Simulation summary

Ti₂TaNbC₄ in Pmm2 / DFT (LDA) / formation enthalpy -0.83 eV/atom